Computed values

Task: estimate the RPBE on rescaled r²SCAN geometries result for cleavage through a sheet of Te on Ir sites in the (111) plane of Ir (Fm-3m) (3.91 Te atoms/nm² (1 per 4 primitive surface cells), charge-neutral supercell, cleaved between atomic layers 2.22 Å apart) (remark: not checked against measurements).
Answer: change in work of separation per Te solute atom vs. the undoped crystal, without surface relaxation -1.92 eV, σ_max of the rigid traction–separation curve (estimated at the r²SCAN peak position) 26.5 GPa and estimated change in peak cohesive stress (σ_max − σ_max,pure)/σ_max,pure at the r2SCAN peak-traction opening -28.8 %